Calculated properties

When Al2Se2Te in I41md (pressurized to 2 GPa) is calculated with PET-OMat-S (machine-learned potential), the direction-averaged lattice contribution to the thermal conductivity at 300 K is 2.527 W/mK, the 300 K lattice thermal conductivity (LTC) transverse to the c axis is 2.425 W/mK, the phonon thermal conductivity along the c-axis at 300 K is 2.730 W/mK and the isotropic average of the lattice thermal conductivity tensor at 300 K in the absence of isotopic disorder is 2.571 W/mK.